r2SCAN meta-GGA gives Fe3Ir [P4/mmm] a ρ × λ (worst axis) of 12.9 ×10⁻¹⁶ Ω m² and a spin polarization P of the electric current of 50 %.